Computed values

Cs2LiGa3F12 (R-3m); r2SCAN0; E_f: -3.1 eV atom⁻¹
Pd4Li3Sb (I4/mmm); DFT (r2SCAN); E_f: -0.5 eV atom⁻¹
chalcopyrite silver gallium disulfide; r2SCANh; E_f: -0.7 eV atom⁻¹; vs experiment: formation enthalpy = -302.8 kJ/mol (298 K, EMF)
TlHf3C (Pm-3m); r2SCAN+rVV10; E_f: -0.4 eV atom⁻¹
Hf6ON2 (P-31m); DFT (r2SCAN); E_f: -1.5 eV atom⁻¹
WSn3O6 (P1); DFT (r2SCAN); E_f: -1.7 eV atom⁻¹
Mg2CoTa2O8 (C2/c); r2SCAN+U; E_f: -2.9 eV atom⁻¹
TaSiAs (P4/nmm); DFT (r2SCAN); E_f: -0.5 eV atom⁻¹
Pd5Mn (P-62m); DFT (r2SCAN); E_f: -0.2 eV atom⁻¹
NbLi5O5 (C2/m); r2SCANh; E_f: -2.5 eV atom⁻¹
Bi3AsTe2 (C2/c); r2SCAN+rVV10; E_f: 0.0 eV atom⁻¹
BaCuGa (P213); rev-vdW-DF2; E_f: -0.3 eV atom⁻¹